According to rev-vdW-DF2, adsorbed CH3C(CH)(CH3)NH2 on Ru(0001) has a Bader charge on the adsorbate (net) of -0.31 e, a ΔΦ upon adsorption (1 adsorbate per 1.02 nm²) of -1.14 eV and a highest-frequency harmonic mode of the adsorbate of 3403 1/cm.